First-principles data

Mg5Te4S (space group I-4m2) by r2SCAN+rVV10 → energy offset between the first and second valence bands 0.00 eV
FrLu3F10 (space group P3m1) by r2SCAN → electron mass m* in the basal (ab) plane 0.51 mₑ, electron mass parallel to the c-axis 0.50 mₑ
Ba2CuPO (space group P21/m) by r2SCAN → m_e* along b 0.43 mₑ, electron effective mass at 5° from [101] 0.68 mₑ, electron effective mass at 9° from [10−1] 2.1 mₑ
Ba8Rh3Se (space group R-3m) by r2SCAN+rVV10 → shortest Ba–Rh bond length 3.03 angstrom, shortest Ba–Se bond length 3.20 angstrom